Simulation summary

Sc_Al–V_N complex at the 180° (21-30) domain wall in wurtzite AlN, an IDB* with a kink every 2½ cells, whose step moves those kinks, charge +1, defect at (0.333, 0.667, 0) and (0.667, 0.333, 0) of the non-polar parent's cell, one defect per 82 Å² of wall; r2SCAN+rVV10; shortest Sc bond length at the most stable site at the domain wall 2.01 Å; Sc Bader charge at the energetically favored wall site 1.79 e; min. Sc bond length (preferred domain) 2.02 Å; Sc Bader charge in the more stable domain 1.79 e
Sc-doped 180° (010) domain wall (Sc on the Zr site) in the polar orthorhombic Pca2_1 phase of ZrO2, with the tetragonal pattern kept and the polar layers in register, charge -1, defect at (0, 0, 0) of the non-polar parent's cell, one defect per 54 Å² of wall; r2SCAN+rVV10; shortest Sc bond length at the most stable site at the domain wall 2.06 Å; Sc Bader charge at the energetically favored wall site 2.14 e; min. Sc bond length (preferred domain) 2.06 Å; Sc Bader charge in the more stable domain 2.14 e
Sc in place of Al paired with O in place of N at the 180° domain wall on (21-30) in wurtzite AlN, an IDB* with a kink every 2½ cells, whose step moves those kinks, charge +1, defect at (0.333, 0.667, 0) and (-0.333, 0.333, 0) of the non-polar parent's cell, one defect per 82 Å² of wall; r2SCAN+rVV10; shortest Sc bond length at the most stable site at the domain wall 1.99 Å; Sc Bader charge at the energetically favored wall site 1.91 e; shortest O bond length at the most stable site at the domain wall 1.87 Å; O Bader charge at the energetically favored wall site -1.72 e; min. Sc bond length (preferred domain) 2.01 Å; Sc Bader charge in the more stable domain 1.90 e
Sc-doped 180° (010) domain wall (Sc on the Hf site) in the polar orthorhombic Pca2_1 phase of HfO2, with the tetragonal pattern reversed and the polar layers in register, which is locally Pbca, charge -1, defect at (0, 0, 0) of the non-polar parent's cell, one defect per 53 Å² of wall; r2SCAN+rVV10; shortest Sc bond length at the most stable site at the domain wall 2.06 Å; Sc Bader charge at the energetically favored wall site 2.13 e; min. Sc bond length (preferred domain) 2.05 Å; Sc Bader charge in the more stable domain 2.13 e